First-principles data

compound; space group; case; theory; remark; isotropic hf interaction constant a of ⁶⁹Ga [MHz]; anisotropic part (A∥ − a_iso)/2 of the ⁶⁹Ga hyperfine interaction [MHz]
hexagonal gallium nitride; -; substitutional Mn on the Ga site paired with substitutional As on the N site, charge 0, spin 2, about C3v symmetry, nucleus: Ga with 4 N at 1.92 to 1.96 Å, 3.26 Å from the atom with the most spin, mean of 6 alike; HSE06; the isotropic part lacks core polarization; 16.7; 1.04
zinc-blende gallium arsenide; F4̄3m; Fe interstitial, charge +1, spin 3/2, about C3v symmetry, nucleus: Ga with 4 As at 2.39 to 2.50 Å and 1 Fe at 2.62 Å, 2.62 Å from the atom with the most spin; HSE06; the isotropic part lacks core polarization; -20.4; -0.25
β-gallium oxide; -; substitutional S on the O site paired with substitutional In on the Ga site, charge +1, spin 1/2, on the O site with 3 Ga at a mean 1.91 Å and the Ga site with 6 O at a mean 2.00 Å, about C1 symmetry, nucleus: Ga with 3 O at 1.81 to 1.83 Å and 1 S at 2.23 Å, 2.23 Å from the atom with the most spin; r2SCAN on HSE06 geometries; "this charge is never the stable one; the isotropic part lacks core polarization; in a test radical the isotropic part was over 25% off the all-electron value"; -44.0; -1.85